Computed values

We ran r2SCAN+rVV10 on La6BiAs3Te2 (No. 12) and found that its formation energy per atom is -1.79 eV/atom.
When KYbGeSe4 (No. 4) is calculated with r2SCAN+rVV10, the formation energy per atom is -1.19 eV/atom.
We ran r2SCAN+rVV10 on C30H20Cl2 (No. 2) and found that its formation energy per atom is 0.02 eV/atom.
We ran r2SCAN+U+rVV10 on CsLiFe2Cl8 (No. 12) and found that its formation energy per atom is -1.44 eV/atom.
When Hf4CuGa (No. 124) is calculated with r²SCAN, the formation energy per atom is -0.26 eV/atom.
When Ta4Ru5Ga (No. 123) is calculated with r²SCAN, the formation energy per atom is -0.43 eV/atom.
We ran r2SCAN+rVV10 on Ba6SbPo2I3 (No. 12) and found that its formation energy per atom is -1.73 eV/atom.
We ran r2SCAN+U+rVV10 on (NH4)2Fe(C2O4)Cl3·2H2O (No. 11) and found that its formation energy per atom is -0.94 eV/atom.
We ran r2SCAN+rVV10 on GaMo4Te8 (F-43m) and found that its formation energy per atom is -0.30 eV/atom.
We ran r²SCAN on Ca2Pd5Sn (No. 107) and found that its formation energy per atom is -0.64 eV/atom.
We ran r²SCAN on Ti2Ir9Zn (No. 123) and found that its formation energy per atom is -0.51 eV/atom.
When NdTeO3Br (P4/nmm) is calculated with r2SCAN+rVV10, the formation energy per atom is -2.13 eV/atom.
When LiHgBr3 (No. 36) is calculated with r2SCAN+rVV10, the formation energy per atom is -0.99 eV/atom.
We ran r²SCAN on Ni6Cu5Al (No. 71) and found that its formation energy per atom is -0.07 eV/atom.
When Dy2AlGe2 (No. 127) is calculated with r²SCAN, the formation energy per atom is -0.82 eV/atom.
We ran r2SCAN+rVV10 on Cu2VSe4 (No. 111) and found that its formation energy per atom is -0.46 eV/atom.
We ran r²SCAN on Sc5P4S (No. 87) and found that its formation energy per atom is -1.83 eV/atom.
We ran r²SCAN on Zr2TiNiPd3As4 (No. 6) and found that its formation energy per atom is -0.86 eV/atom.
When AuGa (No. 140) is calculated with r²SCAN, the formation energy per atom is -0.15 eV/atom.
We ran r²SCAN on Y2Ga2Se (No. 166) and found that its formation energy per atom is -1.34 eV/atom.
We ran r2SCAN+rVV10 on CaZr4Se8 (R-3m) and found that its formation energy per atom is -1.69 eV/atom.
We ran r²SCAN on Cs2KNpO4 (P2/m) and found that its formation energy per atom is -2.39 eV/atom.
When UOBr4 (I4/m) is calculated with r2SCAN+rVV10, the formation energy per atom is -1.69 eV/atom.
We ran r²SCAN on Ca2LaSnO (No. 123) and found that its formation energy per atom is -1.69 eV/atom.
We ran r²SCAN on Zr3SnCN (No. 164) and found that its formation energy per atom is -1.20 eV/atom.
When Na3NdAc2Se6 (No. 12) is calculated with r2SCAN+rVV10, the formation energy per atom is -1.98 eV/atom.
When CsIF2 (No. 194) is calculated with r²SCAN, the formation energy per atom is -2.01 eV/atom.
When Sr2CrHfO6 (No. 87) is calculated with r2SCAN+U, the formation energy per atom is -3.17 eV/atom.
We ran r2SCAN+rVV10 on H2Si2O3 (R-3) and found that its formation energy per atom is -1.93 eV/atom.
We ran r²SCAN on CaVMnP2 (No. 119) and found that its formation energy per atom is -0.95 eV/atom.
We ran r²SCAN on YMgTl (No. 189) and found that its formation energy per atom is -0.45 eV/atom.
When Ca(H2PO2)2 (No. 15) is calculated with r2SCAN+rVV10, the formation energy per atom is -1.64 eV/atom. In the lab, it shows a formation enthalpy of -1752.7 kJ/mol (single crystal, 298 K).